Computed values

formula & symmetry & system & method & remark & result \\
\hline
Ba$_{2}$MgAs$_{2}$ & Cmc2$_{1}$, orthorhombic & at 600 K & r²SCAN+rVV10 & - & lattice thermal conductivity 1.1 W/(m K); isotopically pure lattice thermal conductivity 1.1 W/(m K); lattice thermal conductivity in 100 nm grains 0.82 W/(m K); lattice thermal diffusivity 0.83 mm²/s; isochoric heat capacity 1.27 MJ/(m³ K); heat capacity weighted anharmonic linewidth percent of frequency 4.0 \\
CsNdTe2 & R-3m & - & r²SCAN+rVV10 & 4f levels left out & energy above hull 0.0 meV/atom; density 5.38 g/cm³; formation energy with spin-orbit coupling -1.673 eV/atom \\